KGaTe2 [C2/c, #15]; r2SCAN, of the electrons alone, at long wavelengths; double refraction 0.254; refractive index (RI) 2.393
SrCaO2 [R-3m]; r2SCAN; volume 15.4 A^3/atom